Simulation summary

Rb2NiMnCl6 (space group P4/mmm); r2SCAN+U+rVV10, fully quasi-harmonic; r2SCAN+U full-QHA orientation-averaged linear expansion coefficient αL(300 K) 26.3 ppm/°C